Calculated properties

GaAlSb2 (space group Pmc21)
functional: DFT (PBEsol)
computed band-gap energy: 0.44 eV

InGa3AlP5 (space group R3m)
functional: GFN1-xTB (tight binding)
modulus of rigidity (Hill average): 35.91 GPa
modulus of elasticity (Hill average): 92.14 GPa
Poisson's ratio (Voigt–Reuss–Hill average): 0.283
estimated Vickers hardness (empirical correlation): 5.422 GPa
polycrystalline longitudinal sound velocity: 5.674 km s⁻¹
aggregate shear-wave velocity VS: 3.122 km s⁻¹

AlCl3 (space group C2/m)
functional: PBE+D3(BJ)
directional harmonic mean hole mass ⟨1/mh*⟩⁻¹: 1.585 m_e

SiSn (space group P-3m1)
functional: DFT (PBEsol)
cell parameter a: 4.150 Å
cell length c: 7.100 Å
ρ: 4.603 g/cm³
mean nearest-neighbour distance: 2.533 Å
shortest distance between tin and a neighbouring atom: 2.592 Å

CaZnSeTe (space group P3m1)
functional: GW (G0W0 from PBE)
computed band-gap energy: 2.47 eV

Na2FeO4 (space group Cmcm), (001) biaxial strain, ε = -2.4%
functional: HSE06 hybrid DFT
maximum spin magnetic moment on a single atom: 1.487 μB

Al2AsSb (space group Pmn21)
functional: PET-OMat-S (machine-learned potential)
min. optical phonon freq. at Γ (imag. as negative): 61.04 cm-1

Mg2GeSiN4 (space group Pc)
functional: PBEsol+D3(BJ)
computed band-gap energy: 3.54 eV

Sr2Cu3InO7 (space group Pmmm), at a pressure of 4 GPa
functional: DFT (PBE)
cell volume per atom: 12.3 Å³/atom

Pt2NiCd (space group C2/m), (010) biaxial strain, ε = +0.5%
functional: DFT (PBE)
cell volume per atom: 15.4 Å³/atom

SrCu2Ga (space group R-3m), +1% uniaxial strain along [0001]
functional: WC
average DOS within approximately ±0.2 eV of the Fermi level: 0.477 states/eV per atom
mean Fermi velocity ⟨vF⟩: 6.375 10⁵ m/s

MoSeTe (space group Pm)
functional: rev-vdW-DF2
computed band-gap energy: 0.63 eV